First-principles data

Q: What does AM05 give for TaPt3 (P-6m2, No. 187) (remark: doubtful: it includes the strain energy of another functional's geometry)?
A: The formation energy is -0.33 eV per atom.

Task: estimate the GGA-PBEsol result for CaCoAuGe2 (I-4m2, No. 119).
Answer: formation energy -0.39 eV per atom

Q: What does GGA-PBEsol give for Ir2Pb3 (P-3m1)?
A: The formation energy is 0.33 eV per atom.

Task: estimate the PET-OMAD-S (machine-learned potential) result for CsZnP (P6_3/mmc, No. 194).
Answer: formation energy -0.41 eV per atom

Q: What does GGA-PBEsol give for MgAlGaSe4 (P222) (3 + 3 superlattice)?
A: The formation energy is -0.84 eV per atom.

Task: estimate the AM05 result for CoSi (Pnma, No. 62) (remark: doubtful: it includes the strain energy of another functional's geometry).
Answer: formation energy -0.65 eV per atom
Experiment gives CoSi (P213) a formation enthalpy of -0.5203 eV/atom (298 K).

Q: What does SevenNet-l3i5 (machine-learned potential) give for BiSbNb2O8 (Cm) (1 + 1 superlattice)?
A: The formation energy is -2.02 eV per atom.

Task: estimate the AM05 result for beta-Ti3Au (Pm-3n, No. 223) (remark: doubtful: it includes the strain energy of another functional's geometry).
Answer: formation energy -0.41 eV per atom

Task: estimate the GGA-PBEsol result for Hf2Zr2C (P4/mmm) (3 + 3 superlattice).
Answer: formation energy -0.28 eV per atom

Task: estimate the PET-OMat-S (machine-learned potential) result for YScN2 (P4/nmm, No. 129) (2 + 2 superlattice).
Answer: formation energy -1.82 eV per atom

Q: What does OFR2 give for Ag2AlGaO4 (P-6m2, No. 187) (2 + 2 superlattice)?
A: The formation energy is -1.69 eV per atom.

Task: estimate the HSE result for Nb2CoIrSi2 (P-4m2, No. 115) (1 + 1 superlattice).
Answer: formation energy -0.73 eV per atom

Q: What does RPA@r2SCAN give for Mg2LiY (P4/mmm) (1 + 1 superlattice)?
A: The formation energy is -0.06 eV per atom.

Q: What does PET-OMat-S (machine-learned potential) give for MgZnSi (P42/mmc) (1 + 1 superlattice)?
A: The formation energy is 0.00 eV per atom.

Task: estimate the HSE result for BaSrCa4SeTe5 (C2/m, No. 12) (2 + 2 superlattice).
Answer: formation energy -1.91 eV per atom

Task: estimate the MS-PBEl result for BaAuSi (P-6m2, No. 187) (remark: doubtful: it includes the strain energy of another functional's geometry).
Answer: formation energy -0.59 eV per atom

Task: estimate the WC result for BaHI (P4/nmm) (remark: doubtful: it includes the strain energy of another functional's geometry).
Answer: formation energy -1.36 eV per atom

Q: What does SevenNet-0+D3(BJ) (machine-learned potential) give for NbSeSH (R3m, No. 160) (1 + 1 superlattice)?
A: The formation energy is -0.81 eV per atom.

Q: What does LAK give for Ti4NiPt (P4/mmm, No. 123) (1 + 1 superlattice) (remark: doubtful: it includes the strain energy of another functional's geometry)?
A: The formation energy is -0.48 eV per atom.

Q: What does GGA-PBEsol give for NaCuMnSe2 (P3m1)?
A: The formation energy is -0.51 eV per atom.

Q: What does GGA-PBEsol give for LaYAl2O6 (P4/mmm) (1 + 1 superlattice)?
A: The formation energy is -3.39 eV per atom.

Q: What does LDA give for Ca2Al2Ga2SnGe (Cmmm, No. 65) (1 + 1 superlattice) (remark: doubtful: it includes the strain energy of another functional's geometry)?
A: The formation energy is -0.31 eV per atom.

Task: estimate the GGA-PBEsol result for NbPt (Pmma).
Answer: formation energy -0.67 eV per atom

Q: What does MACE-MPA-0 (machine-learned potential) give for YSn (Cmcm)?
A: The formation energy is -0.78 eV per atom.

Task: estimate the GGA-PBEsol result for WCo (Pmma).
Answer: formation energy 0.01 eV per atom

Task: estimate the HSE result for CaMgPb2P4 (I-4, No. 82) (3 + 3 superlattice).
Answer: formation energy -0.21 eV per atom

Q: What does PET-OMat-S (machine-learned potential) give for MnCo3Al4 (P4/mmm, No. 123)?
A: The formation energy is -0.53 eV per atom.

Task: estimate the optPBE-vdW result for SrAuAs (P6_3/mmc, No. 194).
Answer: formation energy -0.97 eV per atom

Q: What does revTPSS give for CdTeSe2 (C2/m) (remark: doubtful: it includes the strain energy of another functional's geometry)?
A: The formation energy is -0.22 eV per atom.

Q: What does SevenNet-0 (machine-learned potential) give for BaLu2O2 (I4/mmm, No. 139)?
A: The formation energy is -2.35 eV per atom.

Task: estimate the r²SCAN result for Ba2CuAgSb2 (P-6m2, No. 187) (1 + 1 superlattice).
Answer: formation energy -0.87 eV per atom

Q: What does PET-OMAD-S (machine-learned potential) give for TiV2MoN2 (Imm2, No. 44)?
A: The formation energy is -0.99 eV per atom.